DFT results

AgAl3As2Te2 (Cm) by r2SCAN => formation enthalpy -0.45 eV atom⁻¹
(201)-oriented Mn2CoB2 surface (P4/mbm) by r2SCAN => specific surface energy 2.65 J/m^2
(110)-oriented Ca2LaAuF8 surface (I4/mmm) by r2SCAN => specific surface energy 0.48 J/m^2
TiTc2Sb (Fm-3m) by r2SCAN => formation enthalpy -0.40 eV atom⁻¹
NaCd (Fd-3m) by r2SCAN => net magnetic moment μ 0.00 Bohr magnetons per atom
(001)-oriented Ca3GdTe4 surface (Pmmm) by r2SCAN => vacuum work function 2.69 eV
LaAgF4 (P-6) by HSEsol => computed smallest valence-to-conduction band separation at the same k-point 4.83 eV, ρ 6.26 g/cm³, formation energy with respect to competing phases 3 meV/atom
Zr8C4N3 (P4_332) by r²SCAN+rVV10 => formation enthalpy -1.45 eV atom⁻¹
(201)-oriented As2TeSe2 surface (C2/m) by r2SCAN => specific surface energy 0.08 J/m^2
Ca4Nb2O9 (P-3c1) by harmonic phonons in HSE06 (as a correction to r²SCAN's) => HSE06 rms displacement of O along one axis at 298 K 0.085 Å, phonon band centre ωav of O at the HSE06 level 420 1/cm
SrMg3SnN4 (Cm), (30-2) surface by r2SCAN (remark: may be polar) => specific surface energy 1.31 J/m^2
Ag2InGaO4 (P-3m1) by r2SCAN => formation enthalpy -1.28 eV atom⁻¹
TaWB (Cmcm) by r²SCAN, from the optical spectrum => ħω_p (Drude) 4.68 eV
BaZn2O3 (Immm), temperature: 300 by HSE06 => κL along c at 300 K (HSE06, phonon BTE) 3.76 W m-1 K-1
Ca2HfO4 (Pbam) by HSE06 => κph(300 K) along a from HSE06 Boltzmann transport calculations 6.22 W m-1 K-1, lattice thermal conductivity along the b axis at 300 K from the Boltzmann transport equation with HSE06 5.82 W m-1 K-1, κL along c at 300 K (HSE06, phonon BTE) 13.97 W m-1 K-1, cutoff MFP giving half of the total lattice thermal conductivity at 300 K by the BTE with the HSE06 hybrid functional 23.3 nm, mean lattice contribution to the thermal conductivity at 300 K with all elements monoisotopic (Boltzmann equation, HSE06) 8.74 W m-1 K-1, four-phonon scattering rate normalized to the total rate for heat-carrying phonons at 300 K (BTE at the HSE06 level) 5.7 %
(110)-oriented Al2TeS2 surface (I4_1md) by r²SCAN+rVV10 => ionization potential (IP) 5.62 eV
RbBi4Se7 (C2/m) by strained cells' stresses (r²SCAN+rVV10) => longitudinal elastic modulus (AMSET input) 43 GPa
Mo3S4 (R-3) by PBEsol => bulk modulus B 77 GPa
MgNi4Al3 (R-3m) by r2SCAN => bulk modulus B 152 GPa
Sc5Ni2 (C2/c) by anisotropic Eliashberg theory in r²SCAN => anisotropic Eliashberg Tc (r2SCAN) 4.3 K
SrBi6V4O20 (P-1) by HSE06 => computed band-gap energy 4.04 eV
(110)-oriented Cu2ZnSiTe2Se2 surface (C2) by r2SCAN => specific surface energy 0.35 J/m^2
Y3Au7Si4 (C2/m) by r²SCAN, from the optical spectrum => ħω_p (Drude) 3.56 eV
Nb2WMo (Fm-3m) by r2SCAN => ρ 11.54 g/cm³, formation energy with respect to competing phases 16 meV/atom, cohesive energy 6.70 eV atom⁻¹, N(EF) 0.53 per eV per atom